DFT results

r²SCAN+D4 run on Ta₂O₃(SeO₃)₂ (space group C2/m) finished: shear modulus = 30 GPa, Young's modulus E = 81 GPa
DFT (r2SCAN) run on Li₄Mg₂GaAl (space group Cmm2) finished: magnetic moment per atom = 0.00 μB per atom
Boltzmann equation in r²SCAN+U run on calcite-type VBO₃, temperature: 300, grain: 50 finished: mean phonon Γ/ω at 300 K (r2SCAN+U BTE) = 0.57 %, relative contribution of phonon coherences to the lattice thermal conductivity at 300 K (BTE, r2SCAN+U) = 0.90 %
r²SCAN+rVV10 run on CuTeSeI (space group P2₁/c) finished: B_0 = 20 GPa
r²SCAN+rVV10 run on Li₃SmI₆ (space group C2/m) finished: heat of formation = -1.46 eV per atom
HSE06+D3 run on 2H-SnS₂ (space group P3̄m1) finished: magnetic moment per atom = 0.00 μB per atom
DFT (r2SCAN) run on SrW2O7 (space group P21/c) finished: ρ_calc = 7.33 g cm⁻³, decomposition energy ΔE_d (compound minus competing phases) = 57 meV atom⁻¹, cohesive energy (E_coh) = 6.36 eV per atom
DFT (r2SCAN) run on BaLa₂Si₂S₂ (space group R3̄m) finished: shear modulus = 34 GPa, Young's modulus E = 87 GPa
HSE06, on the structure from r²SCAN+U, of the electrons alone, at long wavelengths run on Sr₂TiVO₆ (space group I4/mmm) finished: refractive index = 2.317, refractive index anisotropy (Δn) = 0.053
hybrid DFT (HSE06) run on Li₂Ca₃NiO₆ (space group C2/m) finished: computed band gap = 2.44 eV
DFT (r2SCAN) run on SrTaS₃ (space group Pnma) finished: B_0 = 66 GPa
DFT (r2SCAN) run on MgCu₂HgSn₂ (space group P4̄m2) finished: heat of formation = -0.04 eV per atom
r²SCAN+rVV10 run on K₃InSb₂ (space group Ibam) finished: B_0 = 14 GPa
r²SCAN+U run on NiPdO₂ (space group Pmmm) finished: ρ_calc = 7.36 g cm⁻³, N(E_F) = 0.233 per eV per atom
r²SCAN+U run on CuPd₄O₅ (space group C2/c), temperature: 300 finished: four-phonon contribution to the total scattering rate of heat-carrying phonons at 300 K (BTE, r2SCAN+U) = 8.1 %, mean free path at which the normalized cumulative κ_ph reaches 0.5 at 300 K in r²SCAN+U BTE calculations = 158.3 nm, increase in κ_L for isotopically pure versus natural material at 300 K in r2SCAN+U = 8.4 %
r²SCAN+U run on Cu₂MgHfO₄ (space group Pnnm) finished: magnetic moment per atom = 0.00 μB per atom
hybrid DFT (HSE06) run on BaPt (space group Fm3̄m) finished: magnetic moment per atom = 0.00 μB per atom
DFT (PBEsol) run on Rh₃Ge₂ (space group P3̄m1) finished: shear modulus = 74 GPa, Young's modulus E = 197 GPa
Boltzmann equation in r²SCAN+D4 run on MoO₂ (space group P6₃/mmc), temperature: 300 finished: BTE-calculated mean phonon thermal conductivity κ_ph at 300 K using the r²SCAN functional = 143.20 W m-1 K-1, vdW-corrected r2SCAN phonon thermal conductivity κ_ph in the direction of poorest heat conduction at 300 K = 2.99 W m-1 K-1, κ_L,max/κ_L,min at 300 K (r2SCAN, BTE) = 71.30, average frequency-normalised phonon broadening at 300 K from r2SCAN including dispersion interactions = 0.4 %, coherence fraction κ_C/(κ_P + κ_C) at 300 K from r2SCAN BTE calculations = 0.03 %
r²SCAN+rVV10 run on La₃Ag (space group R3̄c), (0001) slab finished: E_vac − E_F = 3.10 eV
Boltzmann equation in r²SCAN run on Rb₄HgGa₁₂Sb₆P₄ (space group I4̄3m), temperature: 300 finished: mean phonon Γ/ω at 300 K (r2SCAN BTE) = 0.94 %
DFT (r2SCAN) run on Sc₂O₃ (space group R3̄c), temperature: 300 finished: largest principal value of the r2SCAN BTE lattice thermal conductivity tensor at 300 K = 15.82 W m-1 K-1, average LTC at 300 K excluding isotope scattering, from r2SCAN Boltzmann transport calculations = 15.79 W m-1 K-1, proportion of heat-carrying phonon scattering due to four-phonon interactions in an r2SCAN BTE calculation at 300 K = 3.5 %, cutoff MFP giving half of the total lattice thermal conductivity at 300 K by the BTE with the r2SCAN meta-GGA = 51.7 nm, r2SCAN-BTE κ_l ∥ a at 300 K = 15.82 W m-1 K-1, r2SCAN lattice thermal conductivity κ_L in the b direction at 300 K from the phonon Boltzmann equation = 15.82 W m-1 K-1; vs observed: Sc2O3 (cubic, Ia-3): thermal conductivity 18 W/(m K)
r²SCAN with the gap of HSE06, with independent particles run on Ba₃GaN₃ (space group P6₃/m) finished: extinction coefficient k of the film at 193 nm = 1.17, Re(ñ) of the film at 193 nm = 2.02
r²SCAN+rVV10 run on Y2Bi3Te (space group P4/nmm), (110) surface finished: surface energy σ = 0.65 J/m^2